formula, symmetry, system, method, remark, result
As2Ni4Y, P42/mnm, -, r2SCAN meta-GGA, -, unit-cell parameter a 7.213 Å; lattice constant c 3.732 Å
wolframite-type MgMoO4, -, "Pb_Mo, 1/4 substitution", DD-r2SCANH, -, calculated ε(lowest unoccupied) − ε(highest occupied) 3.207 eV; total spin magnetic moment of the cell 2 μB; highest spin moment of any atom 0.845 μB
Mo5Nb4W, P4/mmm, "(110) facet, t_film = 6.8 Å", HSE06 hybrid DFT, doubtful: it includes the strain energy of another functional's geometry, surface energy 3.15 J/m2
O5Sc4, I4/m, -, DFT (PBEsol), -, calculated electronic band gap 0.00 eV